H_i in an m-HfO<sub>2</sub>(010) stack with TiN(001) electrodes on both sides, 1.7 Å from the outermost atomic plane of the electrode at interface 1, 9.4×10¹³ cm⁻²
functional: LAK
remark: one site in one model; includes another atom's leaving its site
number of electrons transferred from the defect to the electrode (Bader): -0.41
net atomic charge of H from Bader analysis: -0.68 e